Computed values

compound & space group & theory & shear modulus G [GPa] & Young's modulus (Y) [GPa] \\
\hline
Ti$_5$V$_2$O$_{13}$ & P$\bar{1}$ & r2SCAN+U & 98 & 253 \\
Y$_2$Zn$_{15}$Al$_2$ & R$\bar{3}$m & DFT-r2SCAN & 67 & 162 \\
Ti2P4O13S & P1 & r2SCAN+rVV10 & 49 & 118 \\
Sc$_2$AlC MAX phase & - & DFT-r2SCAN & 62 & 151 \\
Ag$_2$HgZn$_2$ & P4/mbm & r2SCAN+rVV10 & 32 & 86 \\
AgZn$_2$AlSe$_4$ & I$\bar{4}$2m & DFT-r2SCAN & 24 & 63.8 \\
MgZn$_3$Si$_4$P$_8$ & P$\bar{4}$ & r2SCAN+rVV10 & 52 & 132 \\
WMnB2 & Amm2 & DFT-r2SCAN & 199 & 482 \\